compound  symmetry  case  functional  result
ScNbB2  Pmn21  (100) surface, 6.3 Å film  r2SCAN  surface energy 2.60 J m⁻²
tetragonal Si5C(100) surface  I-4m2, tetragonal  5.3 Å film with H-terminated surfaces  r2SCAN  ionisation energy 4.24 eV
trigonal WSiC2  P3m1, trigonal  neutral silicon-on-carbon antisite (SiC) (next to 4 Si), supercell size: 32 atoms  PW91  DOS within ~0.4 eV of EF 0.315 states/eV per atom
cubic ordered Sn0.5Ge0.5(110) surface  F-43m, cubic  10.8 Å film with H-terminated surfaces  PBEsol  EA 3.93 eV